Calculated properties

Y₂Se₃ (Fddd, no. 70) | DFT-r2SCAN | bulk modulus B_0 44 GPa
Nb2Ir2GaAs (P-4m2) | DFT-r2SCAN | V/N 17.9 Å³/atom
TcAsP3 (P-1) | DFT-HSE06 | calculated electronic band gap 0.81 eV
Li4BiS2Br3 (P3m1) | r2SCAN with spin-orbit coupling | valley splitting at the valence band maximum (r2SCAN) 6 meV
Mg3Sb2 (P-3m1) | HSEsol | calculated lowest direct bandgap 1.76 eV | volumetric mass density 4.11 g cm⁻³; vs experiment: density 4 g/cm³ (hexagonal)
Ru₃LuGe₂ (P6/mmm, no. 191) | DFT-r2SCAN | ΔE_f -0.39 eV atom⁻¹
K2(H2SO4)(HSO4)2 (Fdd2) | r2SCAN+rVV10 | net spin moment 0.00 μB/atom
HfPbO₃ (Imma, no. 74) | DFT-PBE | shear modulus 76 GPa | Young's modulus E 197 GPa
AuInSe2 (Ibam) | r2SCAN+rVV10 | ΔE_f -0.44 eV atom⁻¹
CrTcF8 (C2/c) | DFT-r2SCAN | V/N 12.6 Å³/atom
BaVO3 (P4mm) | r2SCAN+U | net spin moment 0.00 μB/atom
HfOsAs (P-62m) | DFT-r2SCAN | volumetric mass density 15.11 g cm⁻³ | formation energy with respect to competing phases 147 meV/atom | cohesive energy (E_coh) 6.40 eV atom⁻¹ | DOS at the Fermi level 0.62 per eV per atom
Bi₄Pt₅Te₂ (P3̄m1, no. 164), pair: Bi Te | PET-MAD, in a cluster expansion on structures that the potential relaxed and DFT didn't (remark: or higher) | temperature of complete disorder from a cluster expansion fitted to a machine-learned potential 4000 K
Ca2Ge (Pnma) | DFT-HSE06 | calculated lowest direct bandgap 0.74 eV
ZrRaSe₃ (Pm3̄m, no. 221) | G0W0 from r2SCAN | smallest direct quasiparticle gap from G0W0 on top of r2SCAN 1.42 eV | energy difference between the lowest direct and fundamental quasiparticle gaps (G₀W₀, r²SCAN starting point) 0.40 eV
FeCaO₃ (Pnma, no. 62) | DFT-r2SCAN | volumetric mass density 4.53 g cm⁻³ | formation energy with respect to competing phases -31 meV/atom | cohesive energy (E_coh) 5.33 eV atom⁻¹ | DOS at the Fermi level 0.06 per eV per atom
BaGeTeO₆ (P312, no. 149) | DFT-HSE06 | V/N 14.6 Å³/atom
orthorhombic PbCsCl₃ (Pnma, no. 62) | DFT-PBE | volumetric mass density 4.17 g cm⁻³ | formation energy with respect to competing phases 12 meV/atom | cohesive energy (E_coh) 3.16 eV atom⁻¹; vs experiment: density 4.24 g/cm³ (orthorhombic, 298 K)
PbSr₂SbO₆ (P2₁/c, no. 14) | DFT-r2SCAN | ΔE_f -2.16 eV atom⁻¹
LuHfNbO6 (P-1) | DFT-r2SCAN | volumetric mass density 8.60 g cm⁻³ | cohesive energy (E_coh) 7.30 eV atom⁻¹
AlRbAsH (P3m1, no. 156) | DFT-r2SCAN | V/N 23.0 Å³/atom
WTa₂K₂O₉ (P4mm, no. 99) | DFT-r2SCAN | volumetric mass density 6.93 g cm⁻³ | formation energy with respect to competing phases 54 meV/atom | cohesive energy (E_coh) 6.38 eV atom⁻¹ | DOS at the Fermi level 0.02 per eV per atom
In₂La (Imma, no. 74), ISPIN = 1 | DFT-r2SCAN | bulk modulus B_0 57 GPa
InTi₂B₂ (P6̄m2, no. 187) | DFT-PBE | net spin moment 0.00 μB/atom
Ag₃Cs₄F₈ (I4/mmm, no. 139) | DFT-PBE | calculated lowest direct bandgap 0.44 eV
FeMgCsTe₃ (Cmcm, no. 63) | r2SCAN+rVV10 | volumetric mass density 4.88 g cm⁻³ | formation energy with respect to competing phases 65 meV/atom | cohesive energy (E_coh) 3.25 eV atom⁻¹
BiLu₂O₂ (I4/mmm, no. 139) | DFT-HSE06 | net spin moment 0.00 μB/atom
In₂W₃Hf₃ (P4/mmm, no. 123) | DFT-r2SCAN | V/N 19.6 Å³/atom
TlLiPo (R3̄m, no. 166) | r2SCAN+rVV10 | ΔE_f -0.56 eV atom⁻¹
MnPSe₃ (R3̄, no. 148) | r2SCAN+rVV10 | V/N 23.4 Å³/atom
CoSiF₆ (R3̄, no. 148) | r2SCAN+U (remark: the magnetic order is undecided) | maximum magnetic moment on an individual atom 2.67 Bohr magnetons | saturation magnetisation μ_0M_s 0.00 T | magnetic energy difference ΔE = E_other − E_FM (lowest-energy other order) 0.0 meV per magnetic atom
MnSiO₃ (R3̄, no. 148) | r2SCAN+U+rVV10 | calculated lowest direct bandgap 4.35 eV